DFT results

Compound, Space group, System, Method, Result
YB6, Pm-3m, at 5 GPa, AM05, D(E) averaged from about 0.2 eV below to about 0.2 eV above EF 0.118 states/eV per atom
TaRuNiAl, "P4mm, No. 99", -, SCAN, D(E) averaged from about 0.2 eV below to about 0.2 eV above EF 0.777 states/eV per atom; average band velocity magnitude at EF 3.575 10⁵ m/s; unscreened plasma energy averaged over polarisation directions 4.721 eV; Drude plasma frequency for light polarized in the basal plane 4.780 eV; intraband plasma energy for polarisation parallel to the c axis 4.601 eV; ⟨ρλ⟩ (orientational average) 9.108 10⁻¹⁶ Ω m²
Ge2SiC, "P-4m2, No. 115", "+3% biaxial strain in (001), no Poisson relaxation", r2SCAN+rVV10, D(E) averaged from about 0.2 eV below to about 0.2 eV above EF 0.043 states/eV per atom; E_strain 23.45 meV atom⁻¹; ⟨σ∥⟩ (tension positive) 7.146 GPa
fluorite-type PtSn2, -, -, WC, D(E) averaged from about 0.2 eV below to about 0.2 eV above EF 0.349 states/eV per atom; average band velocity magnitude at EF 8.786 10⁵ m/s